- monoclinic hafnia, sulfur substitutional on oxygen next to the fluorine interstitial: r2SCAN meta-GGA (remark: S_O–F_i(+6) can rearrange into a lower defect; S_O–F_i(+6) may not be converged; S_O–F_i(+5) can rearrange into a lower defect; the host may rearrange around S_O–F_i(+5); S_O–F_i(+5) may not be converged; S_O–F_i can rearrange into a lower defect) (+6/+5) CTL above the VBM -0.37 eV
- rock-salt magnesium oxide, scandium substitutional on magnesium next to a vacancy on the magnesium sublattice: HSE06 hybrid DFT total magnetic moment in charge state +2 3 μB, total magnetic moment in charge state +1 2 μB, total magnetic moment in charge state 0 1 μB, total magnetic moment in charge state -1 0 μB
- tetragonal BaZnBi2(103) (I4/mmm, No. 139), terminated by Bi over Ba and, on the other side, terminated by Ba over Zn: r2SCAN+rVV10 surface energy γ̄ (mean of top and bottom surfaces) 0.57 J/m^2, average tensile surface stress (τ_11 + τ_22)/2 0.4 N/m
- cubic ordered GaAs0.25P0.75 (P-43m, No. 215), oxygen substitutional on phosphorus: r2SCAN with HSE06 band edges zero-phonon line (ZPL) for electron capture at q = 0 1.05 eV, reorganisation energy λ for electron capture by a centre of charge 0 0.83 eV, average phonon energy for electron capture in charge state 0 8 meV, lower bound to the Huang-Rhys S factor for electron capture at a centre in charge state 0 105.9, classical nonradiative multiphonon (NMP) barrier for electron capture in charge state 0 0.01 eV
- triclinic Ca4GeN4(001) (P-1, No. 2), terminated by Ca over CaN, from the bulk band edges: HSE06 hybrid DFT CBM depth below vacuum 0.28 eV
- monoclinic ordered In0.125Al0.875N (Cm, No. 8), carbon substitutional on nitrogen, crystallographic site 2a located at 0.28, 0, 0.67: HSE06 hybrid DFT zero-phonon line (ZPL) for electron capture at q = 0 2.96 eV, reorganisation energy λ for electron capture by a centre of charge 0 0.74 eV, average phonon energy for electron capture in charge state 0 76 meV, lower bound to the Huang-Rhys S factor for electron capture at a centre in charge state 0 9.8, classical nonradiative multiphonon (NMP) barrier for electron capture in charge state 0 1.67 eV, peak emission energy E_em for electron capture at charge 0 (if radiative) 2.22 eV
- orthorhombic BaAu2SnS4(010) (C2221, No. 20), terminated by Ba over 2 S, from the bulk band edges: r2SCAN+rVV10 VBM depth below vacuum 4.24 eV
- rhombohedral CdSnF6 (R-3, No. 148), oxygen substitutional on fluorine, growth conditions giving the lowest defect formation energy: r2SCAN with HSE06 band edges ΔE_f(q = +1) with the Fermi energy at the VBM 0.45 eV, ΔE_f(q = 0) with the Fermi energy at the VBM 2.19 eV, ΔE_f(q = -1) with the Fermi energy at the VBM 6.22 eV
- Sc0.877In0.123N (Fm-3m, No. 225), random solid solution: r2SCAN meta-GGA ΔE_mix 15.6 meV/atom, interaction parameter of mixing Ω_mix 0.289 eV per shared site, ρ 4.86 g/cc, relative volume deviation from Vegard's law 0.1 %
- Ba2TiS4 (P21/m), F on S's site, site 4f at -0.01 0.01 0.72, in the growth that favours it most: r2SCAN+rVV10 with HSE06 band edges (remark: further charges may be stable) ΔE_f(q = +1) with the Fermi energy at the VBM -0.76 eV, ΔE_f(q = 0) with the Fermi energy at the VBM 1.49 eV
- trigonal CaZrTeO6(11-24) (P-31c, No. 163), terminated by O over O and CaZrTeO2: r2SCAN meta-GGA displacement of surface oxygen atoms away from the middle of the slab 0.22 angstrom
- hexagonal ordered MnSb0.75As0.25 (P-6m2, No. 187): r2SCAN meta-GGA computed E_g (with SOC) 0.00 eV